Computed values

1. ScVB4, (11-20) film, about 8 Å thick, with Ti for the outermost Sc: GGA-PBEsol mean distance to the nearest neighbour 1.938 Å, height between the outermost atoms 6.011 Å, distance from a replaced site to the nearest atom of the rest of the film 2.428 Å
2. SbSe2 (space group C2/m), sheet, 2 layers: HSE06+D3 mean distance to the nearest neighbour 2.492 Å, height between the outermost atoms 8.428 Å, mean spacing of the layers 5.316 Å
3. trigonal Rh2Pd (space group P-3m1), (0001) surface plane, 13.2 Å film: r2SCAN meta-GGA mean distance to the nearest neighbour 2.687 Å, distance between the film's outermost nuclei 11.00 Å, shortest distance between two atoms 2.652 Å
4. tetragonal Ni2HfGe2 (space group P4/nmm), (100) surface plane, 3.8 Å film: r2SCAN meta-GGA mean distance to the nearest neighbour 2.353 Å, distance between the film's outermost nuclei 2.948 Å, shortest distance between two atoms 2.298 Å